Calculations on manganese selenide (Mn3Se4) (#227) with optPBE-vdW (remark: not the ground state) yield a total magnetic moment per atom of 1.85 μB per atom.
Calculations on cesium magnesium mercury arsenide (CsMg2Hg2As3) (#47) with PET-MAD-S 1.6 (machine-learned potential) (remark: without LO-TO splitting) yield a highest optical phonon frequency at Γ of 262 1/cm.
Calculations on 1T-HfSe2 (P-3m1) (+3% uniaxial strain along [0001], other dimensions held) with MN12-SX yield a conduction-band effective mass of 0.52 m_e.
Calculations on hafnium platinum germanide (Hf2PtGe) (#11) with DFT (r2SCAN) yield an E_form of -0.94 eV atom⁻¹.